Simulation summary

crystal & symmetry & method & result \\
\hline
KRb₂AsBr₆ & #225 & r2SCAN+rVV10 & DOS effective mass md* of the conduction band 1.4 m0; effective density of states in the conduction band at 300 K 4e+19 per cm³; splitting between the lowest and second-lowest conduction bands 0.54 eV; hole effective mass mh* 2.9 m0; hole density-of-states effective mass 8.4 m0; valence-band effective DOS at 300 K 6.1e+20 per cm³ \\
Pu₃BaCs₄O₁₂ & #148 & r2SCAN+U & per-atom electron population of the occupied Cs(5p) states 5.9; VBM-referenced center of mass of the occupied Cs 5p partial DOS -7.02 eV; per-atom electron population of the occupied Ba(5p) states 5.9; VBM-referenced center of mass of the occupied Ba 5p partial DOS -11.41 eV; per-atom electron population of the occupied Pu(6d) states 1.6; VBM-referenced center of mass of the occupied Pu 6d partial DOS -3.51 eV \\
GaIrHf & #62 & r²SCAN & optical absorption per unit volume of a small spherical particle in water between 400 and 700 nm 13 μm²/μm³; optical absorption per unit volume of a small spherical particle in water between 700 and 1350 nm 5.5 μm²/μm³ \\
Pb₃MnLa₅ & #57 & r²SCAN & manganese site moment 4.35 Bohr magnetons \\
C₂₂H₃₂CoN₂O₁₀ & #1 & r2SCAN+rVV10 & energy above the hull (EAH) 148 meV/atom; atomisation energy per atom 4.69 eV atom⁻¹; crystal density 1.62 g cm⁻³ \\
Nb₃ZrC₄ & #166 & r²SCAN & Zr-4d N(EF) per eV per Zr atom 0.24; Nb-4d N(EF) per eV per Nb atom 0.55; C-2p N(EF) per eV per C atom 0.17 \\
Ni₅BaGe₂ & #71 & r²SCAN & per-atom electron population of the occupied Ba(5p) states 5.9; centre of gravity of the occupied Ba 5p states with respect to the Fermi energy -13.12 eV; per-atom electron population of the occupied Ni(3d) states 8.9; centre of gravity of the occupied Ni 3d states with respect to the Fermi energy -1.82 eV; per-atom electron population of the occupied Ge(4s) states 1.5; centre of gravity of the occupied Ge 4s states with respect to the Fermi energy -9.41 eV \\
Sn₃Au₂Ba₂ & #63 & r²SCAN & Fermi-level DOS including spin-orbit effects 0.36 per eV per atom \\
Sn₂CeBa₃O₉ & #164 & HSE & calculated min. direct gap 3.99 eV; calculated electronic band gap Eg with SOC included 3.98 eV; calculated minimum vertical band gap in the presence of SOC 3.98 eV \\
MgBa₂As₂ & #14 & r2SCAN+rVV10 & nearest-neighbour bond length d(Mg–As) 2.68 angstrom; nearest-neighbour bond length d(Ba–As) 3.26 angstrom \\
Cu₆LaSr₂ & #191 & r²SCAN & Im ε_inter at ħω = 0.5 eV 51; Im ε_inter at ħω = 0.75 eV 38; Im ε_inter at ħω = 1 eV 28; Im ε_inter at ħω = 1.25 eV 23; Im ε_inter at ħω = 1.5 eV 16; Im ε_inter at ħω = 2 eV 10 \\
CH₆LiN₅O₅ & #14 & r2SCAN+rVV10 shifted to the HSE06 gap & n (λ = 589 nm, E at 11° to c) 1.50; index of refraction for b-polarized light (589 nm) 1.69; 589 nm refractive index along an indicatrix axis inclined at 20° to a 1.77 \\